| Formula | Case | Functional | Remark | Result |
|---|---|---|---|---|
| amorphous InGaZnO_x (In/Ga/Zn molar ratio 5/1/3) | O atom (bonded to 2 In and 1 Zn; to 2 In and 2 Zn without the defect; 2.33 Å from the defect) at an O vacancy holding one H (charge -1; as H on metal; the missing O was bonded to 4 In; nearest metals In at 1.7 Å, In at 1.8 Å, In at 2.2 Å, In at 2.4 Å and Zn at 3.2 Å) | LAK on r2SCAN geometries | such values missed their lab check; a learned potential made the glass; it may ionize in a larger cell; metals trap two of the electrons, and in HSE06 such forms are almost never as stable as charge +1 | C_Q (e²qQ/h) of ¹⁷O 4.50 MHz |
| amorphous InGaZnO4 quenched at 3 K/ps | O atom (bonded to 1 In, 1 Ga and 1 Zn; 3.15 Å from the defect) at an O vacancy (charge 0; the missing O was bonded to 1 In, 1 Ga and 1 Zn; nearest metals Ga at 1.6 Å, Zn at 1.6 Å, In at 1.9 Å, Ga at 3.5 Å and Ga at 3.6 Å) | HSE06 on r2SCAN geometries | such values missed their lab check; a learned potential made the glass | C_Q (e²qQ/h) of ¹⁷O 3.89 MHz |
| amorphous Ga-Zn oxide (Ga:Zn = 1:5) | O atom (bonded to 1 Ga and 3 Zn at 1.90 to 2.03 Å), defect-free, quenched sample 6 | r2SCAN with semicore states | such values missed their lab check; a learned potential made the glass | C_Q (e²qQ/h) of ¹⁷O 1.84 MHz |
| Ga-Zn-O in the amorphous phase (Ga:Zn at. ratio 1:1) | O atom (bonded to 4 Zn at 1.87 to 2.28 Å), melt-quench model no. 4, without defects | r2SCAN with semicore states | such values missed their lab check; a learned potential made the glass | C_Q (e²qQ/h) of ¹⁷O -3.21 MHz |
| amorphous In-Ga-Zn oxide (In:Ga:Zn = 2:1:3) | O atom (bonded to 2 In, 1 Ga and 1 Zn; to 1 In, 1 Ga and 1 Zn without the defect; 2.76 Å from the defect) at an O vacancy (charge +2; the missing O was bonded to 3 In and 1 Zn; nearest metals In at 2.3 Å, In at 2.3 Å, In at 2.4 Å, Zn at 2.8 Å and Zn at 3.3 Å) | r²SCAN | such values missed their lab check; a learned potential made the glass | C_Q (e²qQ/h) of ¹⁷O 3.90 MHz; EFG asymmetry parameter η 0.53 |
| amorphous Ga-Zn oxide (Ga:Zn = 2:1) | O atom (bonded to 2 Ga and 1 Zn; 3.60 Å from the defect) at interstitial H (charge -1; as a hydroxyl; nearest metals Ga at 2.4 Å, Zn at 2.7 Å, Ga at 2.8 Å, Ga at 3.0 Å and Ga at 3.0 Å) | LAK on r2SCAN geometries | such values missed their lab check; a learned potential made the glass; metals trap two of the electrons | C_Q (e²qQ/h) of ¹⁷O 5.41 MHz |
| amorphous InGaZnO_x (In/Ga/Zn molar ratio 5/1/6) | O atom (bonded to 3 In; 3.25 Å from the defect) at an O vacancy holding one H (charge -1; as H on metal; the missing O was bonded to 2 In and 1 Ga; nearest metals Ga at 1.6 Å, In at 1.7 Å, In at 2.4 Å, Zn at 3.3 Å and Zn at 3.7 Å) | r²SCAN | such values missed their lab check; a learned potential made the glass; it may ionize in a larger cell; metals trap two of the electrons, and in HSE06 such forms are almost never as stable as charge +1 | C_Q (e²qQ/h) of ¹⁷O 4.37 MHz; EFG asymmetry parameter η 0.42 |
| amorphous InGaZnO_x (In/Ga/Zn molar ratio 1/1/4) | O atom (bonded to 4 Zn at 1.93 to 1.97 Å), melt-quench model no. 6, without defects | LAK on r2SCAN geometries | such values missed their lab check; a learned potential made the glass | C_Q (e²qQ/h) of ¹⁷O -2.43 MHz |